DFT results

indium tungsten oxide (In3WO6) (space group Amm2), NSP calculation
functional: r2SCAN
theoretical density: 6.33 g/cm^3
E_coh per atom: 5.06 eV/atom
total DOS at the Fermi energy: 0.041 per eV per atom

GeAs4Te7 (space group P-3m1)
functional: r2SCAN+D4
theoretical density: 6.26 g/cm^3
energy above the lowest-energy combination of other phases: 27 meV per atom

YNi4PSe4 (space group P3)
functional: r2SCAN+rVV10
theoretical density: 5.88 g/cm^3
energy above the lowest-energy combination of other phases: 59 meV per atom
E_coh per atom: 4.65 eV/atom
total DOS at the Fermi energy: 0.47 per eV per atom

intermetallic TiCr2Ir3 (space group P2/c)
functional: r2SCAN
theoretical density: 14.34 g/cm^3
energy above the lowest-energy combination of other phases: 41 meV per atom
E_coh per atom: 5.99 eV/atom
total DOS at the Fermi energy: 0.71 per eV per atom

Ca3RuCu2 (space group P21/m)
functional: r2SCAN
theoretical density: 3.88 g/cm^3
energy above the lowest-energy combination of other phases: 12 meV per atom
E_coh per atom: 3.46 eV/atom
total DOS at the Fermi energy: 0.58 per eV per atom

Hg3Cd4Te6I2 (space group Cm)
functional: r2SCAN
theoretical density: 6.24 g/cm^3
energy above the lowest-energy combination of other phases: 26 meV per atom
E_coh per atom: 1.88 eV/atom

zirconium silicide (Zr3Si) (space group I-4)
functional: r2SCAN
theoretical density: 6.05 g/cm^3
energy above the lowest-energy combination of other phases: 46 meV per atom
E_coh per atom: 6.01 eV/atom
total DOS at the Fermi energy: 1.10 per eV per atom

copper silicide (Cu5Si2) (space group P21/m)
functional: r2SCAN
theoretical density: 7.18 g/cm^3
energy above the lowest-energy combination of other phases: 58 meV per atom
E_coh per atom: 4.13 eV/atom
total DOS at the Fermi energy: 0.26 per eV per atom